| Compound | Space group | Functional | Result |
|---|---|---|---|
| Cu5Au6Zn | P2/m | r2SCAN | average volume of copper atoms by Bader partitioning 11.1 Å³; average volume of gold atoms by Bader partitioning 18.4 Å³; average volume of zinc atoms by Bader partitioning 10.9 Å³ |
| C12H20N4O2 | P-1 | r2SCAN+rVV10 | average volume of carbon atoms by Bader partitioning 8.0 Å³; average volume of hydrogen atoms by Bader partitioning 6.0 Å³; average volume of oxygen atoms by Bader partitioning 14.8 Å³; average volume of nitrogen atoms by Bader partitioning 13.5 Å³ |
| YMg2Ru | Cmcm | r2SCAN | average volume of yttrium atoms by Bader partitioning 18.6 Å³; average volume of magnesium atoms by Bader partitioning 10.1 Å³; average volume of ruthenium atoms by Bader partitioning 46.4 Å³ |
| LiCrF4 | P21/c | r2SCAN+U | average volume of lithium atoms by Bader partitioning 3.0 Å³; average volume of chromium atoms by Bader partitioning 7.5 Å³; average volume of fluorine atoms by Bader partitioning 13.2 Å³ |
| NaAgCa2Br6 | R3 | r2SCAN+rVV10 | average volume of sodium atoms by Bader partitioning 9.4 Å³; average volume of silver atoms by Bader partitioning 20.7 Å³; average volume of calcium atoms by Bader partitioning 13.8 Å³; average volume of bromine atoms by Bader partitioning 39.5 Å³ |
| Pt4Cu3Al | I4/mmm | r2SCAN | average volume of platinum atoms by Bader partitioning 18.4 Å³; average volume of copper atoms by Bader partitioning 10.1 Å³; average volume of aluminum atoms by Bader partitioning 4.7 Å³ |
| Li4BaCu3F12 | Im-3 | r2SCAN+U | average volume of lithium atoms by Bader partitioning 2.9 Å³; average volume of barium atoms by Bader partitioning 20.0 Å³; average volume of copper atoms by Bader partitioning 10.0 Å³; average volume of fluorine atoms by Bader partitioning 12.6 Å³ |
| TaRuCu2 | I4/mmm | r2SCAN | average volume of tantalum atoms by Bader partitioning 13.1 Å³; average volume of ruthenium atoms by Bader partitioning 16.7 Å³; average volume of copper atoms by Bader partitioning 12.2 Å³ |
| Zr6RuSn2 | P-62m | r2SCAN | average volume of zirconium atoms by Bader partitioning 18.2 Å³; average volume of ruthenium atoms by Bader partitioning 26.9 Å³; average volume of tin atoms by Bader partitioning 30.5 Å³ |
| Rb6AgCl5 | C2/m | r2SCAN+rVV10 | average volume of rubidium atoms by Bader partitioning 29.5 Å³; average volume of silver atoms by Bader partitioning 51.9 Å³; average volume of chlorine atoms by Bader partitioning 40.8 Å³ |
| La6RuIr2Cl3 | C2/m | r2SCAN+rVV10 | average volume of lanthanum atoms by Bader partitioning 24.1 Å³; average volume of ruthenium atoms by Bader partitioning 30.2 Å³; average volume of iridium atoms by Bader partitioning 32.6 Å³; average volume of chlorine atoms by Bader partitioning 30.8 Å³ |
| TlBaAsS4 | P21/m | r2SCAN+rVV10 | average volume of thallium atoms by Bader partitioning 30.8 Å³; average volume of barium atoms by Bader partitioning 26.3 Å³; average volume of arsenic atoms by Bader partitioning 13.8 Å³; average volume of sulfur atoms by Bader partitioning 30.4 Å³ |